[r²SCAN+rVV10] Pb6SeS5 (C2/m): average QTAIM atomic volume of Pb = 24.6 Å³, average QTAIM atomic volume of Se = 31.3 Å³, average QTAIM atomic volume of S = 28.3 Å³
[r²SCAN + SOC] rhombohedral Na3Ag3CdBr8 (R-3m, #166): valence-band spin splitting = 0.00 meV, valence-band spin-splitting strength α_v = 0.00 eV Å, conduction-band spin splitting Δ_c = 0.00 meV, linear spin-splitting coefficient of the conduction band = 0.00 eV Å
[r²SCAN+U] monoclinic LiCeIn2Br6 (P21/c, #14): mean atomic volume = 33 Å³/atom
[r2SCAN] trigonal PdGeTeO6 (P-31c, #163): EFG V_zz (Ge) = 2.41 ×10²¹ V/m², Ge quadrupolar asymmetry parameter η_Q = 0.00, magnitude of the Ge quadrupole coupling constant = 11.4 MHz, frequency of the uppermost Ge NQR line = 1.91 MHz, EFG V_zz (Te) = 5.09 ×10²¹ V/m², Te quadrupolar asymmetry parameter η_Q = 0.00